r2SCAN meta-GGA gives a V_O–Al complex (2 Al in place of 2 Hf adjacent to the vacancy) near the HfO2/In2O3 interface (both amorphous) (2.0 Å into the amorphous HfO2 from interface 1) (remark: one site in one model; a metastable level in HSE06; the defect moves or rebonds away from this site; includes a wider rearrangement of the stack; involves a charge at which the stack's own anions bond to each other; the same calculation in HSE06 missed its lab check) a (+2/+1) charge transition level above the a-In2O3 VBM of 0.84 eV.